Crystal & Case & Functional & Remark & Result \\
\hline
α-cristobalite SiO$_2$(101) with single silanols (one OH per surface Si) at 4.9 per nm² & reaction O-SiMe3* + Zr(NMe2)4 → O-Zr(NMe2)3* + SiMe3(NMe2) (inhibitor's displacement; following O-H* + SiMe3(NMe2) → O-SiMe3* + HNMe2; the grafted Si is bonded to one O of the surface), 1.63 nm² surface cell & rev-vdW-DF2//r²SCAN+rVV10 & not checked against measurements; a barrierless path may exist; other bonds change too; the saddle may be that of another motion & reverse activation barrier measured from the adsorbed final state 2.22 eV \\
Si(111), with one H on each top Si atom & etch step (*Si)2SiI2 → the surface without it + SiI2(g) (SiI2 leaving; once the site has reacted with 1 HI), 1.15 nm² cell & RPBE//r²SCAN+rVV10 & r2SCAN+rVV10 missed its lab check on barriers; the product is barely a minimum; the saddle may be that of another motion & E(TS) − E(adsorbed products) -0.05 eV \\
GaAs(110) (clean surface) & etch step *GaCl + Cl2(g) → *GaCl-Cl + Cl (on 1 As), where Cl is shared with Ga (Cl2 splitting its Cl-Cl bond; once the site has reacted with 1 Cl2), 1.35 nm² surface cell & HSE06-D3(BJ)//r²SCAN+rVV10 & not checked against measurements; a barrierless path may exist; a higher saddle may lie on the way; a lower path may exist; the molecule first splits at other atoms; the saddle covers only a later part of the step; the saddle covers only part of the step & ΔE‡_rev 0.18 eV \\
polar-face nitrided SiO$_2$/4H-SiC interface with a C adatom dangling bond over a second-layer C, backed by three Si & 0.5 Å into the amorphous SiO2 from interface 1, the Si face, (0001), of 4H-SiC against nitrided SiO2, total charge 0, reaction: C-H → bare C + H in a nearby bond & HSE06 & one path at one site in one model; the climb out of an intermediate well exceeds this barrier; more than one step, with one saddle converged; a lower spin state wasn't relaxed; this method missed its lab check & activation energy for the reverse reaction, E$_a$,r 0.56 eV \\
(100) facet of LiF & ligand transfer F* + SiCl4 → Cl* + SiFCl3, which hands Cl to a top Li atom (originally bonded to 5 F), 1.18 nm² surface cell & r²SCAN+rVV10 & this method missed its lab check on barriers; a higher saddle may lie on the way; a lower path may exist; the saddle covers only a later part of the step; the saddle covers only part of the step & reverse reaction barrier with the products still adsorbed 1.21 eV \\
Si dangling orbital (•Si≡Ge2O) in the near-interface region of HfO$_2$/SiO$_2$ on (001)-oriented Si$_{0.75}$Ge$_{0.25}$ strained to the Si lattice & 0.4 Å into the Si0.75Ge0.25 from interface 4, the lower (001) face of Si0.75Ge0.25 against SiO2, total charge 0, reaction: Si-H + H2S → Si-SH + H2 & RPBE & one path at one site in one model; the products have a lower arrangement; not checked against measurements & activation energy for the reverse reaction, E$_a$,r 1.08 eV; E$_{FS}$ − E$_{IS}$ 0.35 eV \\
otherwise clean Si(001) 2×1 & reaction CH3* + H* → CH4(g) (recombinative desorption) at facing atoms of two dimer rows (Si-CH3 and Ge-H), 2.36 nm² supercell & rev-vdW-DF2//r²SCAN+rVV10 & r2SCAN+rVV10 missed its lab check on barriers; a bare dimer is flat rather than buckled in some state; a spin crossing wasn't calculated; a structure isn't fully relaxed & E(TS) − E(adsorbed products) 0.85 eV \\
m-ZrO$_2$(-111), clean surface & ligand transfer O* + SiF4 → O-SiF3* + F*, which hands F to a top Zr atom (originally bonded to 6 O), 1.33 nm² surface cell & HSE06-D3(BJ)//r²SCAN+rVV10 & not checked against measurements; a higher saddle may lie on the way; the saddle covers only a later part of the step; the saddle covers only part of the step & backward reaction barrier 0.26 eV \\
GaN(10-10) with each surface Ga terminated by one F and each surface N by one H & etch step *Ga + *NH2 + HF(g) → *Ga-F + NH3(g) (HF turning NH2 into NH3; once the site has reacted with 1 HF), 0.99 nm² surface cell & r²SCAN+rVV10 & not checked against measurements; a higher saddle may lie on the way; the saddle covers only a later part of the step; the saddle covers only part of the step & E(TS) − E(adsorbed products) 1.27 eV \\
Ge dangling bond back-bonded to three Ge atoms near the GeO$_2$/Ge(001) interface & 1.5 Å into the Ge from interface 2, total charge 0, reaction: Ge• + H2O → Ge-OH + H & HSE06 & one path at one site in one model; the end is hardly a minimum; the climb out of an intermediate well exceeds this barrier; more than one step, with one saddle converged; not checked against measurements & activation energy for the reverse reaction, E$_a$,r 0.01 eV \\
NH$_2$/OH/NH-terminated a-Si$_2$N$_2$O (1.7, 3.4 and 3.4 groups/nm², respectively) & etch step (*NH)2(*O)SiF + HCl(g) → (*NH)(*O)SiClF + *NH2 (HCl breaking the Si-N back bond), before its 1.71 Å bond breaks, the reacting Si has bonded neighbors F at 1.59 Å, O at 1.64 Å and N at 1.69 and 1.71 Å, simulation cell area 1.18 nm² & rev-vdW-DF2//r²SCAN+rVV10 & r2SCAN+rVV10 missed its lab check on barriers; a higher saddle may lie on the way; its edge-sharing tetrahedra may be unusually reactive; one patch of a glass that a learned potential made; one site of one small amorphous model; the saddle covers only a later part of the step; the saddle covers only part of the step; the surface is metastable, as it has a lower form & ΔE‡_rev 0.72 eV \\
O vacancy near the interface of amorphous Al$_2$O$_3$ on single-layer MoS$_2$ & 6.2 Å into the amorphous Al2O3 from interface 1, total charge 0, reaction: the O vacancy + H2 → 2 H on its cations & RPBE & one path at one site in one model; may include a change elsewhere in the stack; the H2 is bound to the site; more than one step, with one saddle converged; not checked against measurements & activation energy for the reverse reaction, E$_a$,r 2.63 eV \\